Calculated properties

detailed balance with unit sticking on rev-vdW-DF2 gives Al(acac)(CH3)2 adsorbed on Al-terminated RuAl(100) (acac: acetylacetonate) (remark: this method missed its lab check on binding energies) a log10 k_des(200 °C) in s⁻¹ of -7.6, a log10 k_des(300 °C) in s⁻¹ of -2.7 and a log10 k_des(400 °C) in s⁻¹ of 0.7.
r²SCAN+rVV10 predicts that a free-standing (112) film of 8 cation layers cut from tetragonal (P42/nmc) HfO2 (indexed on a 3.6 × 3.6 × 5.2 Å cell, with 1 × (3 O replaced by 2 N) on each face per 36 Å² cell) (remark: not checked against measurements; the film left that phase as it relaxed, and what it became depends on the search) has a mean bond length in cation plane 7 from the higher-E_vac surface of 2.138 Å and a mean bond length in cation plane 8 from the higher-E_vac surface of 2.049 Å.
PBEsol (partly with r²SCAN force constants) + T-matrix and Boltzmann transport predicts that interstitial Fe in wurtzite AlN (space group P63mc) (charge +1, 3 unpaired electrons, no free-carrier scattering, 1e20 defects/cm³, averaged over directions) (remark: the same calculation in r2SCAN missed its lab check on dopants that give free carriers; the defect's scattering is probably a little low; leaves out scattering by the defect's spin or reorientation) has a lattice thermal conductivity κL at room temperature for a boundary mean free path of 20 nm of 25.8 W/(m K), a lattice thermal conductivity κL at room temperature for a boundary mean free path of 100 nm of 50.3 W/(m K) and a lattice thermal conductivity κL at room temperature for a boundary mean free path of 1000 nm of 82.4 W/(m K).
transition-state theory on PBE0-D3(BJ) predicts that the gas-phase reaction Co(dmap)2 + H2O → Co(OH)(dmap) + Hdmap (dmap: 1-dimethylamino-2-propoxo) (remark: not checked against measurements; the saddle lies below the separated products; the products need a change of spin; the barrier from the reactants' complex may be much higher) has a log10 of the rate per molecule in s⁻¹ at a co-reactant partial pressure of 100 Pa and 200 °C of 0.7, a log10 of the rate per molecule in s⁻¹ at a co-reactant partial pressure of 100 Pa and 300 °C of 0.9 and a log10 of the rate per molecule in s⁻¹ at a co-reactant partial pressure of 100 Pa and 400 °C of 1.2.
r2SCAN meta-GGA predicts that the Σ15 (5-12)[11-2] symmetric tilt grain boundary in fcc Ir has a radius of the largest empty sphere, measured to the nearest atom center of 2.24 Å.
transition-state theory on HSE06-D3(BJ)//r²SCAN+rVV10 gives the etch step (*O)Si(CH3)3 + H2O(g) → *OH + Si(CH3)3(OH)(g) (H2O breaking the last Si-O back bond) on α-cristobalite SiO2(101) with 4.9 single silanols per nm² (1.63 nm² cell) (remark: r2SCAN+rVV10 missed its lab check on barriers) a base-10 logarithm of the reaction rate in s⁻¹ per unoccupied site, starting from the gaseous reactant at 1 Torr and 25 °C of -19.1, a base-10 logarithm of the reaction rate in s⁻¹ per unoccupied site, starting from the gaseous reactant at 1 Torr and 250 °C of -10.5, a base-10 logarithm of the reaction rate in s⁻¹ per unoccupied site, starting from the gaseous reactant at 1 Torr and 600 °C of -5.8, a base-10 logarithm of the first-order rate constant in s⁻¹ for reaction of the adsorbed reactant at 25 °C of -17.0, a base-10 logarithm of the first-order rate constant in s⁻¹ for reaction of the adsorbed reactant at 250 °C of -4.5 and a base-10 logarithm of the first-order rate constant in s⁻¹ for reaction of the adsorbed reactant at 600 °C of 2.2.
r²SCAN with HSE06 band edges gives the point defect Na_C in 3C-SiC (remark: not converged with the cell's size; a charge may not be stable) a (+2/+1) CTL above the VBM of 1.69 eV, a (+2/+1) CTL below the CBM of 0.54 eV, a (+1/0) CTL above the VBM of 1.88 eV and a donor ionization energy (+1/0) of 0.34 eV.
PBEsol ΔSCF on r²SCAN+rVV10 geometries predicts that a surface Ga atom (bonded to 4 O, and to O of the adsorbate; 2.6 Å below the adsorbate-free surface's top heavy atom) beside intact adsorbed H2O on amorphous InGaZnO₄ surface with OH at an areal density of 6.9 nm⁻² (coverage 0.86 per nm²) (remark: its lab check passed, but had no case like this; one small patch, and a learned potential made the glass; the surface is metastable, as it has a lower form) has a gallium 2p3/2 core-electron binding energy shift (ΔCEBE) from the same level in the substrate of 0.50 eV.